DFT results

Q: What does r2SCAN on HSE06 geometries give for substitutional bismuth on the lanthanum site in A-lanthanum sesquioxide (charge +1, spin 1/2, about C3v symmetry, nucleus: Bi with 4 O at 2.13 to 2.14 Å, part of the defect, 2.13 Å from the atom with the most spin) (remark: this charge is never the stable one)?
A: The net spin on the atom (in its Voronoi cell) is 0.178 electrons.

Q: What does DD-PBE0 on HSE06 geometries give for a rhodium interstitial in beta-trisilicon tetranitride (charge -2, spin 1/2, about C3h symmetry, nucleus: Si with 4 N at 1.73 to 1.75 Å, 3.08 Å from the atom with the most spin, mean of 6 alike) (remark: this charge is never the stable one)?
A: The net spin on the atom (in its Voronoi cell) is 0.004 electrons.

Q: What does r2SCAN on HSE06 geometries give for Si on P's site in zinc-blende GaP [F-43m] (charge 0, spin 1/2, about Cs symmetry, nucleus: P with 4 Ga at 2.35 to 2.38 Å, 3.84 Å from the atom with the most spin) (remark: probably depends on the cell's size; sensitive to the k-mesh)?
A: The net spin on the atom (in its Voronoi cell) is 0.026 electrons.

Task: estimate the PBEsol on HSE06 geometries result for the vacancy-germanium pair (V_N–Ge_Al) in wurtzite aluminium nitride (charge -1, spin 1/2, about Cs symmetry, nucleus: Al with 4 N at 1.86 to 1.90 Å, 5.27 Å from the atom with the most spin, mean of 2 alike) (remark: this charge is never the stable one).
Answer: net spin on the atom (in its Voronoi cell) 0.007 electrons